Calculated properties

amorphous SiO2 with 4.1 OH per nm², reaction [C2H3O2]* + HfCp2Me2 → Me* + [C2H3O2]Hf(C5H5)2Me (HfCp2Me2 = bis(cyclopentadienyl)dimethylhafnium) at a full inhibitor layer of acetic acid (bound by AcOH + OH* → C2H3O2* + H2O; 3.4 per nm²), 1.45 nm² cell, gas at 10 Pa by transition-state theory on HSE06-D3(BJ)//r²SCAN+rVV10 (remark: not checked against measurements; one patch of a glass that a learned potential made; the separated products may be too high; the slab has a lower form; with estimated vibrations) → Arrhenius activation energy for desorption of the gaseous product at 250 °C 0.79 eV, log10 of the rate coefficient for desorption of the gaseous product in s⁻¹ at 250 °C 11.4